First-principles data

Q: What does r2SCAN give for GaAl3SbAs3 [Pm]?
A: The bulk modulus B is 69 GPa.

Q: What does HSE06@PBE give for the (110) surface plane of Al1 Sb1 [F-43m, cubic] (17.6 Å slab)?
A: The calculated bandgap is 1.28 eV.
Experiment gives bulk Al1 Sb1 (zincblende, F-43m) a band gap of 1.6 eV (0 K).

Q: What does LDA give for a (110) thin film of Mn1 Ni2 Si1 (roughly 8 Å in thickness, outermost Mn sites occupied by Fe)?
A: The D(E) averaged from about 0.2 eV below to about 0.2 eV above EF is 0.908 states/eV per atom, the near-EF spin polarization is -40.20 % and the largest single-site spin moment (m_max) is 3.052 μ_B.

Task: estimate the PBEsol result for the (010) surface plane of N2 O1 Ti2 [Cc, monoclinic] (10.2 Å slab).
Answer: surface energy 1.37 J/m²